formula, symmetry, case, method, remark, result
Lu2Ru2GeSi, Pmn21, -, PET-OMAD-S (machine-learned potential), without LO-TO splitting, highest phonon wavenumber at q = 0 (without LO–TO splitting) 350 cm⁻¹
ZnGaAlSe4, I-4, at 1 GPa, LDA, -, calculated energy band gap 1.9 eV
Sb8Se3Te, P3m1, -2.4% biaxial strain in the (0001) plane, r2SCAN, -, strain-induced change in total energy 7.489 meV per atom; avg. in-plane stress (+ = tension) -1.815 GPa
Nb3WO8, Cmmm, at 3 GPa, PET-MAD-S 1.6 (machine-learned potential), -, average volume per atom 11 Å³/atom
TaRuCo2, P4/mmm, -, r2SCAN+rVV10, -, calculated energy band gap 0.0 eV
TiSnTe4, P2/m, -1% uniaxial strain along [010], LDA (VWN), -, D(E) averaged from about 0.2 eV below to about 0.2 eV above E_F 0.560 states/eV per atom
SnSe, -, atomically thin sheet, PBEsol, "doubtful: the k-points may have missed a band edge, or a crossing of bands", CBM depth below vacuum 3.5 eV
Ti2RhAl, P4/mmm, -, PET-OMat-S (machine-learned potential), -, average volume per atom 16 Å³/atom